First-principles data

CsZnPO$_4$ in Pna2$_1$; r2SCAN (remark: has imaginary modes; without LO-TO splitting); highest Γ-point phonon frequency 1138 1/cm
C$_4$H$_5$LiO$_2$ in C2/c; r2SCAN+rVV10 (remark: without LO-TO splitting); highest Γ-point phonon frequency 3158 1/cm
Sr6Sb2AsP in P21/c; r2SCAN+rVV10 (remark: without LO-TO splitting); highest Γ-point phonon frequency 260 1/cm
SrRhGe$_3$ in I4mm; r2SCAN (remark: without LO-TO splitting); highest Γ-point phonon frequency 236 1/cm
NiZr$_2$S$_4$ in Cm; r2SCAN (remark: without LO-TO splitting); highest Γ-point phonon frequency 374 1/cm
RbBiSiS$_4$ in P2$_1$/c; r2SCAN+rVV10 (remark: without LO-TO splitting); highest Γ-point phonon frequency 554 1/cm
MgInAlO$_4$ in P4$_1$22; r2SCAN (remark: without LO-TO splitting); highest Γ-point phonon frequency 750 1/cm
Pr2SiO4Te in Pbcm; r2SCAN (remark: without LO-TO splitting); highest Γ-point phonon frequency 937 1/cm
LiGdSe$_2$ in R$\bar{3}$m; r2SCAN (remark: without LO-TO splitting); highest Γ-point phonon frequency 245 1/cm
K$_6$MnSe$_4$ in P6$_3$mc; r2SCAN+rVV10 (remark: without LO-TO splitting); highest Γ-point phonon frequency 207 1/cm
Cu$_2$ZnGeTe$_2$S$_2$ in Fmm2; r2SCAN (remark: without LO-TO splitting); highest Γ-point phonon frequency 303 1/cm
Fe2InSnO6 in P1; r2SCAN+U (remark: without LO-TO splitting); highest Γ-point phonon frequency 649 1/cm
CoAs$_2$O$_4$ in P4$_2$/m; r2SCAN+U (remark: without LO-TO splitting); highest Γ-point phonon frequency 816 1/cm
WOBr$_4$ in I4; r2SCAN+rVV10 (remark: without LO-TO splitting); highest Γ-point phonon frequency 734 1/cm
Mg$_{14}$NiAlO$_{16}$ in Pmmm; r2SCAN+U (remark: without LO-TO splitting); highest Γ-point phonon frequency 720 1/cm
Ca$_2$Cu$_2$ZrS$_5$ in C2/m; r2SCAN (remark: without LO-TO splitting); highest Γ-point phonon frequency 332 1/cm
PSe$_2$ in C2/m; r2SCAN+rVV10 (remark: has imaginary modes; without LO-TO splitting); highest Γ-point phonon frequency 404 1/cm
NH6PO4 in I-42d; r2SCAN (remark: has imaginary modes; without LO-TO splitting); highest Γ-point phonon frequency 3294 1/cm
W$_2$MoTe$_4$Se$_2$ in P3m1; r2SCAN+rVV10 (remark: has imaginary modes; without LO-TO splitting); highest Γ-point phonon frequency 337 1/cm
BaAuS$_6$ in P$\bar{1}$; r2SCAN+rVV10 (remark: without LO-TO splitting); highest Γ-point phonon frequency 560 1/cm
Ca$_3$ZnO$_4$ in Pmn2$_1$; r2SCAN (remark: without LO-TO splitting); highest Γ-point phonon frequency 549 1/cm
Ba$_4$FeTaO$_8$ in Cmmm; r2SCAN+U (remark: without LO-TO splitting); highest Γ-point phonon frequency 770 1/cm
K3GeSe3 in C2/m; r2SCAN+rVV10 (remark: without LO-TO splitting); highest Γ-point phonon frequency 299 1/cm
PrNi$_2$B$_2$C in I4/mmm; r2SCAN (remark: without LO-TO splitting); highest Γ-point phonon frequency 1247 1/cm